Ba3MoN4 [Pbca] by HSE06 -> calculated smallest direct band-gap energy Eg,dir 2.81 eV, mass per unit volume 5.44 g cm⁻³, E_compound − E_competing phases -62 meV atom⁻¹
hexagonal SbSnTi4 [P-6m2] by r2SCAN -> V/N 18 Å^3/atom
Sc2CoGa8 [P4/mmm], (112) surface, no spin by r2SCAN -> specific surface energy 1.2 J/m²
Ba4PtTi3O12 [P3m1] by r2SCAN -> net magnetization 0.0 Bohr magnetons per atom
Rb4OI [P4/nmm] by r2SCAN+rVV10 -> V/N 45 Å^3/atom
tetragonal Bi2Ca2SSr2 [I4/mmm] by evGW0 from r2SCAN -> minimum vertical QP gap in eigenvalue-only self-consistent GW with fixed W (evGW0) 1.72 eV
tetragonal BKN2Na2(110) surface [I4/mmm] by r2SCAN+rVV10 -> specific surface energy 0.8 J/m²
α-sodium metaaluminate [R-3m] by RPA on RPBE's orbitals, for r2SCAN+rVV10's lowest face -> surface formation energy calculated within the random-phase approximation (RPA) 0.85 J/m²
rhombohedral Cd3In2Se6 [R3], neutral V_Se center, Se-rich by r2SCAN+rVV10 -> formation energy 1.7 eV
tetragonal CdGe2Y2(210) surface [P4/mbm] by r2SCAN -> specific surface energy 1.2 J/m²
orthorhombic CF2N2Sr2 [Cmce] by HSE06 -> calculated smallest direct band-gap energy Eg,dir 5.20 eV, calculated band gap in the presence of spin-orbit coupling 5.20 eV
monoclinic Ba2O6PbTe [C2/m] by HSE06 -> calculated band-gap energy 3.1 eV
monoclinic Cd3Cl2O2 [P21/c] by r2SCAN+rVV10 -> enthalpy of formation -1.4 eV atom⁻¹
monoclinic Ag7O28P8Zn [C2] by r2SCAN (remark: the magnetic order is undecided) -> net magnetization 0.0 Bohr magnetons per atom
cubic CrF24In7Si4 [P-43m] by PBE0 (remark: the magnetic order is undecided) -> max. atomic moment 4.55 Bohr magnetons, μ_0M_s 0.09 T, energetic preference for ferromagnetism over the lowest-lying alternative ordering 0.0 meV per magnetic atom
MgIn2N2 [R-3m] by r2SCAN+U, scaled to measurement -> photoluminescence (PL) emission energy of divalent manganese from r2SCAN with a Hubbard U correction 1.88 eV